- Zn2GaPN4 (I-4): DFT (r2SCAN) elastic constant (C11) 298 GPa, elastic constant (C12) 141 GPa, elastic constant (C13) 160 GPa, elastic constant (C33) 285 GPa, elastic constant (C44) 155 GPa, elastic constant (C66) 138 GPa
- Ag2SiO3 (P212121): DFT (r2SCAN) elastic constant (C44) 26.4 GPa, elastic constant (C55) 24.2 GPa, elastic constant (C66) 22.6 GPa